First-principles data

[rev-vdW-DF2] α-cristobalite SiO2(101) surface with 4.9 single silanol groups per nm², band of the Hf-Cl stretch of Cl bonded to Hf (one mode per cell) at the reacting site after the step Zr-O-H* + HfCl4 → Zr-O-HfCl3* + HCl (earlier: ZrCl4 binds at O-H and loses Cl as HCl, then H2O replaces the grafted group's Cl with OH, releasing HCl (three times)), 1.6 nm² cell (remark: the product may have lower forms): d_avg of the bonds involved in the stretching mode = 2.398 Å
[DFT (PBEsol)] β-Si3N4(0001) with NH2 and NH coverages of 6.0 and 6.0 nm⁻², band of the Si-N stretch of NH2 bonded to Hf and Si (mixed with the motion of the slab's own bonds; 5 modes per cell) at the reacting site before the step N-HfCl3* + NH3 → N-HfCl2(NH2)* + HCl (earlier: HfCl4 binds at N-H and loses Cl as HCl), 1.5 nm² cell: d_avg of the bonds involved in the stretching mode = 1.764 Å